Computed values

Ge_As (next to 4 Ga) in ordered Ga2.5Al1.5N3As (P3m1) (1 in every 6 substituted) was studied in PET-OMat-S (machine-learned potential), where its substitution energy equals -0.12 eV.